{"compound": "ZrNi₄Ga", "space_group": "F4̄3m", "method": "HSE06", "remark": "doubtful: it includes the strain energy of another functional's geometry", "formation energy per atom [eV per atom]": -0.37}
{"compound": "Rh₄As₄Se₃S", "space_group": "Cm", "method": "PBEsol0", "remark": "doubtful: it includes the strain energy of another functional's geometry", "energy of mixing ΔE_mix (reference states: RhAsS and RhAsSe, both in space group Pmn21) [meV/atom]": 7.756}
{"compound": "CaPbF₄", "space_group": "P4/mmm", "method": "PET-MAD-S 1.6 (machine-learned potential)", "largest normal-mode wavenumber at the simulation cell's Brillouin-zone center [cm^-1]": 359.5, "energy of mixing ΔE_mix (reference states: CaF₂ and PbF₂, both in space group Fm3̄m) [meV/atom]": 21.13}
{"compound": "WS2", "space_group": "P63mc", "system": "on the lattice of SnS2", "method": "MS-PBEl", "DOS within ~0.2 eV of E_F [states/eV per atom]": 0.762}
{"compound": "SnSiO₄", "space_group": "P4̄2₁m", "method": "DD-PBE0", "calculated E_gap [eV]": 4.97}
{"compound": "Li₃Lu₃Zn₂Ag", "space_group": "P6̄2m", "method": "r2SCAN", "ρ [g cm⁻³]": 7.132, "average nearest-neighbor distance [Å]": 2.785, "a-axis lattice constant [Å]": 6.860, "c lattice constant [Å]": 4.481, "mean nearest-neighbour (NN) distance of zinc for a coordination number of 3 [Å]": 2.688, "mean nearest-neighbour (NN) distance of silver for a coordination number of 3 [Å]": 2.761}
{"compound": "VTiCN", "space_group": "R3m", "system": "at 7.5 GPa", "method": "r2SCAN", "remark": "without LO-TO splitting", "ω_max(Γ) [cm^-1]": 738}
{"compound": "Ga₄NP₂As", "space_group": "Cm", "system": "biaxially strained by +2.4% in the (001) plane", "method": "SevenNet-0 (machine-learned potential)", "strain energy [meV/atom]": 7.291, "avg. in-plane stress (+ = tension) [GPa]": 2.487}
{"compound": "RbSrCaO₆I", "space_group": "R3", "method": "r2SCAN", "remark": "without LO-TO splitting", "ω_max(Γ) [cm^-1]": 724}
{"compound": "Be₂Si₂BiSb₃", "space_group": "C2", "method": "PBEsol", "remark": "doubtful: the gap is so narrow that the bands may be inverted", "directionally averaged hole effective mass (harmonic mean) [m0]": 0.204}
{"compound": "Ti₂Ta₃", "space_group": "C2/m", "method": "PBEsol", "remark": "without LO-TO splitting", "ω_max(Γ) [cm^-1]": 206}
{"compound": "Co₄Ni₂Al₃In₃", "space_group": "I4/mmm", "method": "HISS", "net magnetic moment μ [μB/atom]": 0.60}
{"compound": "InGa2Al2As5", "space_group": "I-4m2", "method": "SevenNet-0 (machine-learned potential)", "formation energy per atom [eV per atom]": -0.38}
{"compound": "BaCa4Cd", "space_group": "P4/mmm", "method": "SOGGA", "volume per atom [A^3/atom]": 38.6}
{"compound": "Ti3Te4", "space_group": "R-3m", "method": "r2SCAN+rVV10", "volume per atom [A^3/atom]": 26.3}
{"compound": "AgAuZnSiSe₄", "space_group": "I4̄", "method": "HSE06", "remark": "without LO-TO splitting", "ω_max(Γ) [cm^-1]": 412}